Simulation summary

compound & symmetry & theory & result \\
\hline
MgOs2Si2 & I4/mmm & r2SCAN+rVV10 & ΔHf -0.3 eV per atom \\
AlBeGaO4 & R3m & DFT-r2SCAN & ΔHf -2.7 eV per atom \\
NpCoB4 & P4/mmm & DFT-r2SCAN & theoretical density 9.46 g/cm3; formation energy with respect to competing phases -34 meV atom⁻¹; cohesive energy Ec 6.18 eV per atom; DOS at the Fermi level 0.28 per eV per atom \\
As4Fe & C2/m & DFT-r2SCAN & average volume per atom 18 Å³ per atom \\
CoF4Rb & Cm & r2SCAN+U & average volume per atom 15 Å³ per atom \\
Cs5Co2F12 & R3m & r2SCAN+U & average volume per atom 20 Å³ per atom \\
Th2OSe3 & P-3m1 & r2SCAN+rVV10 & ΔHf -2.4 eV per atom \\
Cr3O7 & Immm & r2SCAN+U & average volume per atom 11 Å³ per atom \\